Computed values

r²SCAN predicts that Lu2ZrO5 [C2/c] has a shear modulus of 67 GPa and a Young's modulus of 178 GPa.
r²SCAN gives BaRh2Ge2 (barium rhodium germanide) [I4/mmm, No. 139] a shear modulus of 43 GPa and a Young's modulus of 108 GPa.
r2SCAN+rVV10 gives Ag2BeSnS4 [I-42m] a shear modulus of 21 GPa and a Young's modulus of 57 GPa.
r²SCAN gives intermetallic Fe4Ir [I4/m, No. 87] a shear modulus of 88 GPa and a Young's modulus of 230 GPa.
r²SCAN predicts that Sc5S2 (scandium sulfide) [C2/c, No. 15] has a shear modulus of 28 GPa and a Young's modulus of 75 GPa.
r²SCAN gives intermetallic Ca3Sn [Pm-3m, No. 221] a shear modulus of 31 GPa and a Young's modulus of 70 GPa.
r2SCAN+U+rVV10 gives delafossite CuFeO2 [R-3m] a shear modulus of 49 GPa and a Young's modulus of 134 GPa.
r2SCAN+rVV10 predicts that MgZn2Te3 (magnesium zinc telluride) [Imm2, No. 44] has a shear modulus of 20 GPa and a Young's modulus of 52 GPa.
r²SCAN predicts that LaNbSi3 (lanthanum niobium silicide) [P6_3/mmc, No. 194] has a shear modulus of 80 GPa and a Young's modulus of 196 GPa.
r²SCAN gives Ni4FeS4 (nickel iron sulfide) [P4mm, No. 99] a shear modulus of 36 GPa and a Young's modulus of 91 GPa.
r²SCAN gives Rh3HgPbS2 (rhodium mercury lead sulfide) [R-3m, No. 166] a shear modulus of 42 GPa and a Young's modulus of 110 GPa.
r²SCAN gives intermetallic Ca3RhGa3 [Imm2, No. 44] a shear modulus of 24 GPa and a Young's modulus of 60 GPa.
r²SCAN predicts that Ca5Ga6O14 (calcium gallium oxide) [Cmc2_1, No. 36] has a shear modulus of 41 GPa and a Young's modulus of 109 GPa.
GGA-PBEsol gives SrPd2As2 (strontium palladium arsenide) [I4/mmm, No. 139] a shear modulus of 38 GPa and a Young's modulus of 99 GPa.
r2SCAN+U+rVV10 gives CoBaTeO6 [P312, No. 149] a shear modulus of 46 GPa and a Young's modulus of 122 GPa.
r2SCAN+rVV10 gives Mg2GeSiN4 [Pc, No. 7] a shear modulus of 101 GPa and a Young's modulus of 255 GPa.